Calculated properties

Q: What does HSE03 give for tetragonal InAu2Sb [P4/mmm]?
A: The calculated band gap is 0.00 eV.

Task: estimate the SCAN0 result for triclinic C28H12F4N4O2S2 [P-1] (P = 2 GPa).
Answer: calculated band gap 1.51 eV

Q: What does PBEsol+SOC give for tetragonal MnFe2Ni [P4/mmm] ((001) biaxial strain, ε = +1.6%) (remark: doubtful)?
A: The calculated band gap is 0.00 eV.

Task: estimate the PBEsol+SOC result for L10 NiFe (+1.12% shear deformation between [001] and [100]).
Answer: calculated band gap 0.00 eV